Simulation summary

compound; space group; case; theory; remark; result
Ni(Me-amd)2 adsorbed on Ni/Si-terminated NiSi(111) precovered with 2.6 H per nm²; -; 1.54 nm² cell, Me-amd: N,N'-dimethylacetamidinate; optB88-vdW//rev-vdW-DF2; the same calculation in rev-vdW-DF2 missed its lab check on clean surfaces; "adsorption energy (negative if bound) -4.61 eV; change in adsorption energy from the clean surface (positive if weaker) 0.36 eV"
ordered Ga0.5Al0.5Sb; P-4m2; tantalum substituting for aluminum, alloy with ordered site occupancies; r2SCAN+rVV10 with HSE06 band edges; -; "zero phonon line (electron capture at charge +1) 0.80 eV; relaxation energy (electron capture at charge +1) 0.06 eV; emission width at 300 K (electron capture at charge +1) 0.13 eV"
α-quartz SiO2; P3221; complex formed by an oxygen vacancy defect and carbon substituting for oxygen, net magnetization 1 μB (q = -1), 0 μB (q = -2); HISS; such values missed their lab check; emission width at 0 K (hole capture at charge -2) 0.75 eV
single W adatom on Ru(1 ML, pseudomorphic)/Cu(111); -; -; PBEsol; "not checked against measurements; the adatom is metastable, as it's lower once it enters or rearranges the surface; it may sink or react before it hops; a lower route may have been missed; the adatom is partly embedded, or the surface buckles under it; the added element's arrangement is assumed"; barrier for exchange with a surface atom 1.203 eV
reaction Rh(EtCp)(chd)* → Rh(cyclo[C(CHCH3)CHCHCHCH])(chd)* + H* on Rh(111) precovered with 5.7 NH per nm²; -; 1.57 nm² cell, chd: 1,3-cyclohexadiene; r2SCAN+rVV10//rev-vdW-DF2; "the same calculation in rev-vdW-DF2 missed its lab check on clean surfaces' barriers; the barrier may be too high, as the path starts above the reactants' lowest state; any barrier to entering the layer is left out; the slab's lower magnetic state isn't used"; energy of the transition state relative to the gas-phase reactant -0.21 eV
MoN; Pnma; P at a vacancy trap on the N sublattice; r2SCAN; "not checked against measurements; the small cell strains the interstitial, raising its energy"; "log10 of the vacancies per host atom needed to trap half of the P (100 °C) -58.9; log10 of the vacancies per host atom needed to trap half of the P (400 °C) -32.5; log10 of the vacancies per host atom needed to trap half of the P (800 °C) -20.3"
Mg/W co-substituted anatase TiO2 with 1 Mg and 1 W on the Ti sublattice per 16 f.u.; -; lowest-energy ordering found, stress-free Pmm2 structure, ideal anatase setting with a ≤ b; PBEsol on r2SCAN+rVV10 geometries; not checked against measurements; "mean Born effective charge of Ti along a 6.45 e; mean Born effective charge of Ti along b 6.45 e; mean Born effective charge of Ti along c 5.50 e; mean Born effective charge of Mg along a 2.38 e; mean Born effective charge of Mg along b 2.71 e; mean Born effective charge of Mg along c 2.41 e"
4H-SiC; P63mc; complex formed by a fluorine interstitial and antisite silicon on the carbon sublattice, 4H polytype, charge 0, spin 1/2, on the hexagonal site of C, about Cs symmetry, nucleus: Si with 4 C at 1.88 to 1.89 Å, 4.84 Å from the atom with the most spin; HSE06; this charge is never the stable one; "net spin on the atom (in its Voronoi cell) 0.017 electrons; net s spin on the atom (in its PAW sphere) 0.002 electrons; net p spin on the atom (in its PAW sphere) 0.007 electrons; net d spin on the atom (in its PAW sphere) 0.004 electrons"
Si4O5N2/Si(001) stack; -; "Si atom (bonded to 2 O at 1.64 to 1.67 Å, 1 N at 1.73 Å and 1 Si at 2.42 Å; 1.5 Å from the defect's centre; 1.5 Å into the amorphous Si4O5N2 from the interface) at an N vacancy (charge 0; spin moment 1 μB; 0.4 Å into the amorphous Si4O5N2 from the interface) in a stack"; PBEsol ΔSCF on HSE06 geometries; "atoms' shifts narrowly missed their lab check; one small model of the interface; the mean of any spin-split line; the frozen core made Si's shifts 12% too large in test molecules; includes this model's interface dipole"; core-level Si 2p binding-energy shift (relative to the mean line inside the Si without the defect) 2.30 eV
InAlP2 in space group P-4m2 doped to 3.4×10²⁰ cm⁻³ with O on the P sublattice (1.56% of sites); -; ordered-alloy model without spin-orbit coupling, periodic arrangement of neutral dopant atoms, undoped bulk r2SCAN cell dimensions; r2SCAN; not checked against measurements; "energy of the conduction valley at 0.21 of the way from Γ to Z relative to the band edge (undoped host) 0.134 eV; change on doping in the energy of the conduction valley at 0.21 of the way from Γ to Z relative to the band edge -0.009 eV; energy of the conduction valley at R relative to the band edge (undoped host) 0.267 eV; change on doping in the energy of the conduction valley at R relative to the band edge 0.013 eV"
α-Al2O3 (0001) (hydroxylated, bridging OH: 15.3 nm⁻²); -; "Cl atom (in CH3AlClO3; bonded to Al; accepting 2 H bonds from O) of the adsorbed product of the step O-AlMeCl* + O3 → O-AlCl(CH2-OOOH)* (earlier: AlMe2Cl monomer binds at O-H and loses Me as CH4), surface coverage 0.73 nm⁻²"; HSE06 ΔSCF on r2SCAN+rVV10 geometries; "not checked against measurements; the product may have lower forms"; core-level Cl 2p3/2 binding-energy shift (relative to Cl bonded to Al in gaseous AlMe2Cl) -3.11 eV
BaF2; Fm-3m; fluorite-type structure, in tension along [100], other stresses relaxed; HSE06 on r2SCAN geometries; "past the first instability in r2SCAN; on a coarse k-mesh that may miss the band edges"; band gap (at r2SCAN's highest stress) 4.07 eV
monoclinic HfO2; P21/c; complex formed by a nitrogen interstitial and titanium substituting for hafnium, net magnetization 1 μB (q = 0), 0 μB (q = -1); HISS + one-dimensional multiphonon theory with HSE06 coupling; "one charge is never the lowest (negative U); depends on where the coupling is taken; such values missed their lab check badly, and real capture can be far faster"; direct multiphonon capture cross-section at 300 K (electron capture at charge 0) 5e-22 cm²
ZrCp(NMe2)3 adsorbed on hydroxylated β-Ga2O3(010), with 5.8 terminal OH and 5.8 bridging OH per nm²; -; molecularly adsorbed at 0.73 per nm²; RPBE-D3//r2SCAN+rVV10; not checked against measurements; adsorption energy (negative if bound) -1.14 eV
orthorhombic (Pca2_1) Hf0.5Zr0.5O2(001) ferroelectric capacitor with Ti-terminated TiN(111) electrodes at zero bias; -; 8 cation planes thick, ordered alloy, rock-salt TiN strained to fit the film, single domain, polarization counted from cubic fluorite, with Al in place of all the outermost cations and 1/2 O removed for each outermost cation at its top interface, at the bottom electrode; RPBE on r2SCAN+rVV10 geometries; "the same calculation in r2SCAN+rVV10 missed its lab check; an interface reacted; includes any change in the interface's bonding"; change in the electron barrier on polarization switching (pointing away from the electrode minus toward it) 0.47 eV
SF6/In0.5Ga0.5As(110) adsorption system with a bare substrate; -; molecularly adsorbed at 0.69 per nm²; ωB97M-V//r2SCAN+rVV10; "the same calculation in r2SCAN+rVV10 missed its lab check; the alloy is an ordered stand-in; at best metastable, as a reacted form is lower in r2SCAN+rVV10"; adsorption energy (negative if bound) -0.31 eV